First-principles data

compound; space group; case; theory; root-mean-square displacement of the atoms from their lattice sites [Å]; largest principal strain against the perfect crystal at equal volume (in any cell, uncertain by up to 2 points) [%]
NiAl (nickel monoaluminide); Pm-3m; Pd randomly substituted for Ni, c = 25.0/100 per lattice site, or 50% relative to Ni sites only; PBEsol; 0.08; 0.4